We ran r2SCAN+rVV10 on BaSeS (Cc) and found that its net magnetic moment is 0.0 μB/atom.
We ran DFT-r2SCAN on LuTiO3Br (C2/m) and found that its net magnetic moment is 0.0 μB/atom.
When ThYCTe (R3m) is calculated with DFT-r2SCAN, the net magnetic moment is 0.0 μB/atom.
We ran DFT-r2SCAN on RbGaO2 (Pbca) and found that its net magnetic moment is 0.0 μB/atom.
We ran DFT-PBE on IrLaSi (I41md) and found that its net magnetic moment is 0.0 μB/atom.
We ran rev-vdW-DF2 on BiSI (P4/nmm) and found that its net magnetic moment is 0.0 μB/atom.
We ran DFT-r2SCAN on RhCoCa2H6 (Fm-3m) and found that its net magnetic moment is 0.0 μB/atom.
When wurtzite MgTe (P63mc) is calculated with r2SCAN+rVV10, the net magnetic moment is 0.0 μB/atom.
We ran DFT-PBEsol on Th3PbSb2 (P-3m1) and found that its net magnetic moment is 0.0 μB/atom.
When In5YbK (P4/mmm) is calculated with DFT-r2SCAN, the net magnetic moment is 0.0 μB/atom.
We ran r2SCAN+rVV10 on ThRb2Cs3P3 (C2/m) and found that its net magnetic moment is 0.0 μB/atom.
We ran optB86b-vdW on Ga2GeSe2 (P3m1) and found that its net magnetic moment is 0.0 μB/atom.
When Hf2BN (R3m) is calculated with DFT-r2SCAN, the net magnetic moment is 0.0 μB/atom.
When NaTa2O4N (Cmmm) is calculated with r2SCAN+rVV10, the net magnetic moment is 0.0 μB/atom.
When Hg2PbSeS2 (R3m) is calculated with HSE06+D3, the net magnetic moment is 0.0 μB/atom.
When MoSBr (F-43m) is calculated with r2SCAN+rVV10, the net magnetic moment is 0.0 μB/atom.
When CsB(OH)4·2H2O (C2) is calculated with DFT-r2SCAN, the net magnetic moment is 0.0 μB/atom.
We ran r2SCAN+rVV10 on ordered ZnGe0.5Si0.5As2 (I-4) and found that its net magnetic moment is 0.0 μB/atom.
We ran r2SCAN+rVV10 on Bi3Li3Se2S4 (C2/m) and found that its net magnetic moment is 0.0 μB/atom.
When TiAg2BaS4 (I-42m) is calculated with r2SCAN+rVV10, the net magnetic moment is 0.0 μB/atom.
When CaI2·H2O (Imm2) is calculated with r2SCAN+rVV10, the net magnetic moment is 0.0 μB/atom.
We ran r2SCAN+D4 on YSbTe4 (P4mm) and found that its net magnetic moment is 0.0 μB/atom.
We ran r2SCAN+rVV10 on ordered SrMg1.5Cd0.5As2 (Cm) and found that its net magnetic moment is 0.0 μB/atom.
When Mo2PdO7 (P1) is calculated with DFT-HSE06, the net magnetic moment is 0.0 μB/atom.
When Ga5Ni2Sr (Immm) is calculated with DFT-r2SCAN, the net magnetic moment is 0.0 μB/atom.
We ran DFT-r2SCAN on Y5Ca3P4 (R-3m) and found that its net magnetic moment is 0.0 μB/atom.
We ran DFT-HSE06 on MgSr2TeO6 (I4/m) and found that its net magnetic moment is 0.0 μB/atom.
When cubic CsSrCl3 (Pm-3m) is calculated with r2SCAN+rVV10, the net magnetic moment is 0.0 μB/atom.
We ran DFT-HSE06 on Mg7H12F2 (Cm) and found that its net magnetic moment is 0.0 μB/atom.
When ordered Mg0.5Zn0.5O (P4/mmm) is calculated with DFT-HSE06, the net magnetic moment is 0.0 μB/atom.
We ran DFT-r2SCAN on CdLiP (Pnma) and found that its net magnetic moment is 0.0 μB/atom.
When Os2WV2Si (P4/mmm) is calculated with DFT-PBEsol, the net magnetic moment is 0.0 μB/atom.